Calculated properties

Task: estimate the PBEsol ΔSCF on r2SCAN geometries result for a W atom (bonded to 2 O at 2.05 to 2.07 Å and 6 W at 2.69 to 3.23 Å; bonded to the added O; in the electrode's outer plane that the polarization points towards) at interstitial O (1.9 Å into the orthorhombic Hf0.5Zr0.5O2 from the electrode's outer plane that the polarization points towards) in a stack of W(001)/Hf0.5Zr0.5O2 (orthorhombic)/W(001) + 6.0 O/nm² (remark: atoms' shifts narrowly missed their lab check; one small model of the interface; the stack has a lower, rebuilt form; includes a wider rearrangement of the stack).
Answer: Fermi-level-referenced W 4f7/2 binding energy (calibrated with one measured line) 31.47 eV, W 4f core-level shift relative to the mean binding energy inside the defect-free electrode 0.43 eV, initial-state component of the W 4f binding-energy shift, referenced to the average peak position inside the electrode in the defect-free structure 0.63 eV and final-state contribution to the W 4f core-level shift relative to the mean line inside the electrode without the defect -0.20 eV

Q: What does rev-vdW-DF2 give for C–SiH bond scission in cyclo[CH(SiH)CHCHCHCH]* giving (Cp)* + SiH* on Mo/Si-terminated tetragonal MoSi2(110) (remark: this method missed its lab check)?
A: The activation energy from the adsorbed reactant is 0.73 eV.

Q: What does binary-encounter-Bethe (BEB) theory on G0W0 levels//ωB97X-D3(BJ) give for gaseous WOF2 (name: difluorooxotungsten) (remark: not checked against measurements)?
A: The Maxwellian EII rate coefficient at kT_e = 2 eV is 2.4e-16 m³/s, the Maxwellian EII rate coefficient at kT_e = 3 eV is 1.7e-15 m³/s, the Maxwellian EII rate coefficient at kT_e = 5 eV is 9.9e-15 m³/s and the Maxwellian EII rate coefficient at kT_e = 10 eV is 5.1e-14 m³/s.

Task: estimate the r2SCAN-D4//ωB97X-D3(BJ) result for the gas-phase ligand exchange GeH2Cl2 + BH3 → GeH3Cl + BH2Cl (remark: not checked against measurements).
Answer: enthalpy barrier at 298 K with respect to the free reactants on the singlet potential energy surface 17.7 kJ/mol

Task: estimate the HSE06 result for a Ti-site vacancy (VTi) in tetragonal SrTiO3 [I4/mcm] (net spin 1 μB at charge -1 and 0 μB at charge -2, in a metastable form at charge -2) (remark: one charge is never the lowest (negative U); depends on the cell's size; may include a distortion of the host itself).
Answer: (−/2−) defect level above the top of the valence band 1.79 eV and (−/2−) defect level below the bottom of the conduction band 1.56 eV

Task: estimate the r²SCAN result for an O atom (bonded to 2 In and 1 Zn; 3.01 Å from the defect) at an O vacancy (charge 0; the missing O was bonded to 3 In; nearest metals In at 1.9 Å, In at 1.9 Å, In at 2.5 Å, In at 3.0 Å and Ga at 3.4 Å) in amorphous phase of In-Ga-Zn-O with 3:2:1 cation stoichiometry (remark: not checked against measurements; a learned potential made the glass; with the core hole its sign may differ).
Answer: initial-state O 1s core-level shift (CLS) from the mean O binding energy in the defect-free film 0.11 eV and O 1s binding energy shift in the initial-state approximation, relative to the same atom without the defect 0.33 eV

Task: estimate the r2SCAN on HSE06 geometries result for a pair made of a Mg atom occupying a Hf lattice site and a Ti atom occupying a Hf lattice site (MgHf–TiHf) in baddeleyite-type HfO2 (charge -1, spin 1/2, about C1 symmetry, nucleus: O with 3 Hf at 2.03 to 2.16 Å, 2.9 Å from the atom with the most spin) (remark: this charge is never the stable one).
Answer: electric quadrupole interaction constant eQV_zz/h of O-17 -0.95 MHz and integrated spin magnetization in the atom's Voronoi volume 0.033 electrons

Q: What does BEEF-vdW + harmonic transition-state theory on rescaled rev-vdW-DF2 geometries and vibrations give for S out-diffusion at the Pd(111) surface (1.7 S atoms/nm², from its most stable site up to 2.15 Å deep to that on the surface) (remark: not checked against measurements; a host atom moved far off its site)?
A: The log₁₀[k(200 °C)/s⁻¹] is 8.7, the log₁₀[k(300 °C)/s⁻¹] is 9.4 and the log₁₀[k(400 °C)/s⁻¹] is 10.0.

Q: What does r²SCAN give for C_i near the SiO2/4H-SiC(0001) and (000-1) interfaces (structure model 3) (1.3 Å into the amorphous SiO2 from interface 1, the Si face, (0001), of 4H-SiC against SiO2, bonded to 1 O + 1 Si at charge +2, bonded to 1 O + 2 Si at charge -2) (remark: one site in one model; includes a wider rearrangement of the stack; the same calculation in HSE06 missed its lab check)?
A: The thermodynamic transition level ε(+1/0) relative to the 4H-SiC valence band maximum is 0.06 eV and the thermodynamic transition level ε(0/-1) relative to the 4H-SiC valence band maximum is 2.45 eV.

Q: What does r²SCAN give for a-Ga-Zn-O (Ga:Zn = 1:2) containing an O_i defect (at a site where it rests at charge 0 as a peroxide ion, with O bonded to Ga at 1.86 Å, Zn at 2.09 Å, and O bonded to Zn at 1.91 Å, Zn at 2.12 Å) (remark: a learned potential made the glass; not checked against measurements, and a related check on crystals missed; a single hole may be bound too weakly; one site in one model; includes a lasting rearrangement of the glass; a lower form of another sort isn't counted)?
A: The effective Hubbard correlation energy U of the defect is -0.36 eV.

Task: estimate the optB88-vdW//rev-vdW-DF2 result for Al(CH3)2Cl* + Ti(CH3)Cl3* -> Al(CH3)2Cl2* + Ti(CH3)Cl2* on Al-terminated Al3Ti (110) (remark: the same calculation in rev-vdW-DF2 missed its lab check; an adsorbate has partly split; further bonds break past the saddle).
Answer: E_a relative to separately adsorbed reactants 0.70 eV

Task: estimate the r2SCAN on r2SCAN+rVV10 geometries result for the reaction Nb-O + H2S → Nb-SH + H-O of one molecule with one Nb-O bond in a-Nb2O5 (at one 1.83 Å bond picked for a low product, with the attacked Nb bonded to 5 O, and the leaving O to 2 Nb at an angle of 109° to the bond) (remark: barely checked against measurements; a learned potential made the glass; probably about 0.2 eV too low, to judge by coupled cluster on molecules; the search is unsure in glasses with a metal; the attacked bond doesn't fully break).
Answer: TS energy (relative to the isolated molecule and bare glass) 0.63 eV and transition-state energy above the molecule's lowest state beside the bond 0.46 eV